am-InGaZnO4, O atom (neighbours Ga at 1.89 Å (which has 6 O), In at 2.11 Å (5 O), In at 2.26 Å (4 O); 2.88 Å from the defect) at an O vacancy (charge 0; the missing O was bonded to 2 In and 1 Ga; nearest metals Ga at 1.7 Å, In at 1.9 Å, In at 2.7 Å, In at 3.5 Å and In at 3.6 Å) by r²SCAN with a full core hole (remark: such values missed their lab check; a learned potential made the glass) -> ΔE_onset (O K-edge XAS, relative to the same atom without the defect) -0.57 eV, E_centroid(with defect) − E_centroid(without defect) for the same atom's O K-edge absorption 0.08 eV